DFT results

compound	system	method	remark	log10 of the ratio of the uptake rate on Mo(110) to that on Si3N4 at 150 °C	log10 of the ratio of the uptake rate on Mo(110) to that on Si3N4 at 250 °C	log10 of the ratio of the uptake rate on Mo(110) to that on Si3N4 at 350 °C
pristine Mo(110) compared with an amorphous Si3N4 surface carrying 4.3 NH2 and 4.3 NH groups per nm²	initial uptake of dicarbonyl(methylcyclopentadienyl)(nitrosyl)molybdenum after the inhibitor (dimethylamino)trimethylsilane (100 Pa; a layer with a one-molecule gap in each cell wherever it stays), at 10 Pa precursor	transition-state theory on optB88-vdW//r2SCAN+rVV10 (no better than guessing on published processes)	r2SCAN+rVV10 missed its lab check on sticking probabilities; first steps on ideal surfaces, not a film's selectivity; one patch of a glass that a learned potential made; the slab has a lower form; this approach missed its lab check on selectivity; uptake on Mo(110) may be too high	9.8	9.0	8.4